{"formula": "low-density amorphous InGaZnO4 (5.24 g/cm³)", "case": "O atom (of a hydroxyl; neighbours Ga at 1.89 Å (which has 4 O), Zn at 2.02 Å (4 O); H at 0.973 Å; 0.97 Å from the defect) at interstitial H (charge +1; as a hydroxyl; nearest metals Ga at 2.4 Å, Zn at 2.5 Å, Ga at 2.7 Å, Ga at 3.4 Å and Zn at 3.5 Å), convolved with a 1 eV broadening function, energies calibrated on the observed peak of ZnO", "xc": "r2SCAN with a full core hole", "remark": "such values missed their lab check; a learned potential made the glass", "onset of the O K-edge absorption (where the cross-section reaches 0.25 Mb) [eV]": 533.55, "centroid of the O K-edge absorption (over 528 to 548 eV) [eV]": 539.23, "peak energy of the O K-edge absorption (1st of 3 peaks) [eV]": 536.3, "peak energy of the O K-edge absorption (2nd of 3 peaks) [eV]": 538.3, "peak energy of the O K-edge absorption (3rd of 3 peaks) [eV]": 545.7}
{"formula": "interstitial Ir in amorphous HfSiO4", "case": "net charge +1, Fermi energy at midgap, cell average over ground-state sites", "xc": "r2SCAN+rVV10 on r2SCAN geometries", "remark": "not checked against measurements; a learned potential made the glass", "solution energy (against bulk Ir) [eV]": 3.44, "solution energy (against a free Ir atom) [eV]": -4.14}
{"formula": "TiO2 with a rutile-type crystal structure", "case": "(101) film at -0.5% biaxial strain, space group P21/c, the ideal rutile cell's axes, single domain at 0 K and fixed strain", "xc": "r2SCAN+rVV10 with PBEsol's Born charges and ε∞", "remark": "this method missed its lab check; functionals disagree over twofold along one direction; undoped rutile TiO2 comes out much too soft", "mean static permittivity": 271, "static permittivity normal to the film": 352, "static permittivity along a": 233, "static permittivity along b": 223, "static permittivity along c": 357}
{"formula": "clean (110) surface of NiAl", "case": "Si atom (bonded to 4 I) of intact adsorbed SiI4, at a coverage of 1.08/nm²", "xc": "RPBE ΔSCF on r2SCAN+rVV10 geometries", "remark": "its lab check passed, but had no case like this; at best metastable, as a reacted form is lower; a charge-transfer final state, so the main line may lie higher", "core-level Si 2p3/2 binding energy (from the Fermi level, calibrated to one measured line) [eV]": 101.15}
{"formula": "hydroxylated m-ZrO2(-111) at a bridging OH coverage of 4.5 nm⁻²", "case": "C atom (in C6H17N2OZr; bonded to 3 H and C; one of 2 alike) of the adsorbed product of the step O-Zr(NEtMe)3* + H2O → O-Zr(NEtMe)2(OH)* + HNEtMe (earlier: Zr(NEtMe)4 binds at O-H and loses NEtMe as HNEtMe), at a coverage of 0.75/nm²", "xc": "PBEsol ΔSCF on r2SCAN+rVV10 geometries", "remark": "not checked against measurements; the product may have lower forms", "core-level C 1s binding-energy shift (relative to C bonded to 3 H and C in gaseous Zr(NEtMe)4) [eV]": -0.33}
{"formula": "Si(100)-(2×1) with 0.5 ML OH and 0.5 ML H (one of each on every dimer, OH all on one side of the row)", "case": "band of the symmetric C-H stretch of CH3 bonded to C (3 modes per cell) at the reacting site after the step O-H* + Hf(NEtMe)4 → O-Hf(NEtMe)3* + HNEtMe, A_cell = 1.2 nm²", "xc": "rev-vdW-DF2", "remark": "the product may have lower forms", "harmonic wavenumber (intensity-weighted mean) [cm-1]": 2933}
{"formula": "cyclo-C(CCH3)CHCH(O)CHCH adsorbed on Ru(10-11)", "xc": "optB88-vdW//rev-vdW-DF2", "remark": "the same calculation in rev-vdW-DF2 missed its lab check", "formation energy (against CH4(g), H2O(g) and H2(g)) [eV]": 5.40}
{"formula": "amorphous HfO2 with 6.7 OH per nm²", "case": "reaction Hf(NEtMe)4 → HfC12H32N4(H)* (in which the surface's O-H bond parts, with what it took from the surface in brackets; Hf(NEtMe)4 = tetrakis(ethylmethylamido)hafnium) at a full inhibitor layer of bis(dimethylamino)dimethylsilane (bound by SiMe2(NMe2)2 + H* → SiC4H12N* + C2H7N; 1.7 per nm²), 1.19 nm² cell, gas at 10 Pa", "xc": "transition-state theory on r2SCAN+rVV10", "remark": "not checked against measurements; one patch of a glass that a learned potential made; with estimated vibrations", "Arrhenius activation energy of the reaction from the adsorbed state (250 °C) [eV]": 0.49, "log10 of the prefactor of the reaction from the adsorbed state in s⁻¹ (250 °C)": 11.4, "log10 of the rate constant of the reaction from the adsorbed state in s⁻¹ (250 °C)": 6.7, "log10 of the forward rate per site in s⁻¹, ignoring the reverse reaction (250 °C)": -0.9}
{"formula": "alpha-Ga2O3", "sg": "R-3c", "case": "Au_Ga defect", "xc": "HSE06", "zero phonon line (hole capture at charge 0) [eV]": 2.33, "relaxation energy (hole capture at charge 0) [eV]": 1.18, "mean phonon energy (hole capture at charge 0) [meV]": 54, "lower bound on the Huang Rhys factor (hole capture at charge 0)": 21.7, "classical barrier to nonradiative capture (hole capture at charge 0) [eV]": 0.28, "emission peak if radiative (hole capture at charge 0) [eV]": 1.15}
{"formula": "AlF3* → AlF2* + F* step on the Al-terminated γ-TiAl(110) slab", "xc": "RPBE//rev-vdW-DF2", "remark": "this method puts whole depositions too far uphill", "reaction energy (each species adsorbed separately) [eV]": 0.53}
{"formula": "electron ionization of gaseous ZrF(OH)3 with neutral loss of ZrF(OH)2 to leave OH⁺ and 2 free electrons", "xc": "ωB97M-V//ωB97X-D3(BJ)", "remark": "not checked against measurements", "thermochemical threshold energy at 0 K [eV]": 18.41}
{"formula": "the reaction SiH2I* → SiH2* + I* on Cu(111)", "xc": "RPBE//rev-vdW-DF2", "activation barrier from the adsorbed reactant [eV]": 0.01}
{"formula": "AcOH/Rh(111) (clean surface)", "case": "non-dissociative adsorption, θ = 1.01 nm⁻²", "xc": "r2SCAN+rVV10", "shortest bond from adsorbate O to surface Rh [Å]": 2.12, "largest change in C-O bond length on adsorption [Å]": -0.047, "largest change in O-H bond length on adsorption [Å]": 0.039, "largest change in C-C bond length on adsorption [Å]": -0.006}
{"formula": "bond-breaking step that turns adsorbed SiH2Cl2 into adsorbed SiH2Cl plus chlorine adatom on Ni/Si-terminated NiSi(111)", "xc": "rev-vdW-DF2", "remark": "the saddle is mainly another motion than the bond's breaking; further bonds break past the saddle", "Si-Cl distance in the transition state (breaking bond) [Å]": 2.07, "magnitude of the transition state's imaginary frequency (rigid slab) [cm-1]": 148, "net Bader charge on the adsorbate in the transition state [e]": -0.07, "zero-point correction to the forward barrier [eV]": -0.03}
{"formula": "Mg in place of Hf at the 180° domain wall on (010) in polar orthorhombic (Pca21) Hf0.5Zr0.5O2", "case": "with the tetragonal pattern kept and the polar layers in register, cations ordered in planes that alternate along c, charge -2, defect at (0, 0, 0) of the non-polar parent's cell, one defect per 53 Å² of wall, wall moving with oxygen staying in its cation tetrahedron", "xc": "LDA on r2SCAN+rVV10 geometries", "remark": "not checked against measurements; the wall slides freely from some places; uncorrected for its images' field, which can attract the wall", "highest overall climb for the wall to pass the defect (easier direction) [eV]": 0.405, "highest overall climb for the wall to pass the defect (harder direction) [eV]": 0.481}
{"formula": "bond scission of adsorbed SiI2N(CH3)2 that gives N(CH3)2* and SiI2* on Si-terminated C54-type TiSi2(111)", "xc": "harmonic transition-state theory on optB88-vdW//rev-vdW-DF2", "remark": "the same calculation in rev-vdW-DF2 missed its lab check on barriers", "log10 of the forward rate constant in s⁻¹ (200 °C)": 7.9, "log10 of the forward rate constant in s⁻¹ (300 °C)": 8.9, "log10 of the forward rate constant in s⁻¹ (400 °C)": 9.6, "log10 of the backward rate constant in s⁻¹ (300 °C, per site at unit coverages)": 10.6}